DFT results

| Formula | Symmetry | System | Theory | Result |
|---|---|---|---|---|
| Hf8C4N | R-3m, No. 166 | Bi_Hf defect (3-fold site), 1 out of 16 | r²SCAN | cell parameter a 6.542 Å; cell length c 16.08 Å; ⟨d⟩ from the doped site to its 3 NNs 2.844 Å; atomic volume change ΔΩ/Ω0 1.930 % |
| PbGa2Br6 | R3, No. 146 | - | r2SCAN+D3(BJ) | cell parameter a 6.873 Å; cell length c 22.10 Å |
| La4PoTe3 | Pm-3m | Sn substituting for Po, 1 in 4 | r²SCAN | cell parameter a 6.535 Å; ⟨d⟩ from the doped site to its 6 NNs 3.170 Å; atomic volume change ΔΩ/Ω0 0.093 % |
| MnLaNP | P4/nmm, No. 129 | - | PBEsol | cell parameter a 3.766 Å; cell length c 8.178 Å |
| ZnSr2O3 | C2/c, No. 15 | Ga_Zn defect, 1 out of 4 | r²SCAN | cell parameter a 5.506 Å; unit-cell parameter b 11.03 Å; cell length c 11.96 Å; ⟨d⟩ from the doped site to its 4 NNs 1.949 Å; atomic volume change ΔΩ/Ω0 0.169 % |
| Al3Ta4 | P6/mmm, No. 191 | - | r²SCAN | cell parameter a 5.112 Å; cell length c 5.118 Å |
| Y2Pd2Ga | P4/mbm | - | r²SCAN | cell parameter a 7.541 Å; cell length c 3.689 Å; ρ 7.288 g/cm³; mean nearest-neighbor separation 2.795 Å; closest atom–atom distance 2.736 Å |
| AlNi | P3m1, No. 156 | Fe_Ni defect (site 2 of 3), 16.7% Fe doping | r²SCAN | cell parameter a 2.714 Å; cell length c 11.84 Å; ⟨d⟩ from the doped site to its 12 NNs 2.626 Å; atomic volume change ΔΩ/Ω0 1.163 % |
| TiCuO3 | P-1, No. 2 | F_O defect (site 3 of 3), 1 out of 18 | r²SCAN | cell parameter a 4.936 Å; unit-cell parameter b 5.111 Å; cell length c 5.269 Å; ⟨d⟩ from the doped site to its 3 NNs 2.072 Å; atomic volume change ΔΩ/Ω0 0.647 % |
| GaIr5Mg2B2 | P4/mbm, No. 127 | Al_Ga defect, 1 out of 4 | r²SCAN | cell parameter a 9.399 Å; cell length c 2.923 Å; ⟨d⟩ from the doped site to its 8 NNs 2.578 Å; atomic volume change ΔΩ/Ω0 -0.102 % |
| Mo4Cr3 | Cmmm | Pb substituting for Mo (14-fold site), 1 in 16 | r²SCAN | cell parameter a 4.813 Å; unit-cell parameter b 8.291 Å; cell length c 4.983 Å; ⟨d⟩ from the doped site to its 14 NNs 2.856 Å; atomic volume change ΔΩ/Ω0 1.553 % |
| Al3Ni2Nb | P4/mmm, No. 123 | - | r²SCAN | cell parameter a 2.870 Å; cell length c 9.694 Å; ρ 6.058 g/cm³; mean nearest-neighbor separation 2.533 Å; closest atom–atom distance 2.463 Å |
| V3P | Pm-3n, No. 223 | Cl_P defect, 1 out of 8 | r²SCAN | cell parameter a 4.601 Å; ⟨d⟩ from the doped site to its 12 NNs 2.600 Å; atomic volume change ΔΩ/Ω0 0.114 % |
| Y2MgGeO6 | R-3, No. 148 | - | HSE06 | cell parameter a 5.419 Å; cell length c 12.90 Å; ρ 5.629 g/cm³; mean nearest-neighbor separation 1.966 Å; closest atom–atom distance 1.882 Å |
| Ag2TlAlS4 | I-4 | - | r²SCAN | cell parameter a 5.830 Å; cell length c 10.98 Å |
| Au4InSnSb2 | I4/mmm | Cd substituting for Au (next to 2 In, 2 Sb and 2 Sn), 1 in 16 | r²SCAN | cell parameter a 5.700 Å; cell length c 11.50 Å; ⟨d⟩ from the doped site to its 6 NNs 2.984 Å; atomic volume change ΔΩ/Ω0 1.075 % |
| BaSr2Mg | C2/m | Cd substituting for Mg, 1 in 8 | PBEsol | cell parameter a 8.359 Å; unit-cell parameter b 8.367 Å; cell length c 11.19 Å; ⟨d⟩ from the doped site to its 8 NNs 3.546 Å; atomic volume change ΔΩ/Ω0 -0.649 % |
| SnS2 | R-3m, No. 166 | Rh_Sn defect (site 2 of 2), 1 out of 12 | r2SCAN+D3(BJ) | cell parameter a 3.657 Å; cell length c 52.25 Å; ⟨d⟩ from the doped site to its 6 NNs 2.389 Å; atomic volume change ΔΩ/Ω0 -2.653 % |
| ordered AlP0.5Sb0.5 | I-42d, No. 122 | - | r²SCAN | cell parameter a 5.828 Å; cell length c 11.57 Å |
| Pt5Zr | P2/m, No. 10 | - | r²SCAN | cell parameter a 3.967 Å; unit-cell parameter b 4.027 Å; cell length c 6.341 Å; ρ 18.40 g/cm³; mean nearest-neighbor separation 2.788 Å; Zr–neighbour distance averaged over the 12 closest atoms 2.821 Å |
| BiSnAu2In | C2/m, No. 12 | - | PBEsol | cell parameter a 13.82 Å; unit-cell parameter b 4.383 Å; cell length c 10.40 Å; ρ 11.30 g/cm³; mean nearest-neighbor separation 2.825 Å; conventional unit-cell parameter β 128.7 degrees |
| AlZn2Ca5 | Fmmm, No. 69 | Hg_Zn defect, 1 out of 8 | r²SCAN | cell parameter a 11.14 Å; unit-cell parameter b 11.15 Å; cell length c 15.45 Å; mean separation between the doped site and its nearest neighbour (NN) 2.630 Å; atomic volume change ΔΩ/Ω0 0.506 % |
| CoPd3Si4 | Pm | Bi substituting for Si (site 4 of 4), 1 in 16 | r²SCAN | cell parameter a 5.543 Å; unit-cell parameter b 3.419 Å; cell length c 6.068 Å; ⟨d⟩ from the doped site to its 8 NNs 2.707 Å; atomic volume change ΔΩ/Ω0 3.446 % |
| ordered Zr0.5Ti0.5SiO4 | Cm, No. 8 | Hf_Ti defect, 1 out of 4 | r²SCAN | cell parameter a 12.03 Å; unit-cell parameter b 3.655 Å; cell length c 6.902 Å; ⟨d⟩ from the doped site to its 5 NNs 2.053 Å; atomic volume change ΔΩ/Ω0 1.326 % |